First-principles data

DFT (PBEsol) gives neutral V_Ta (next to 4 Rh and 4 Ta) in Ta-Rh compound Ta₅Rh [#65] (36-atom cell, Ta-rich) an E_form of 3.08 eV.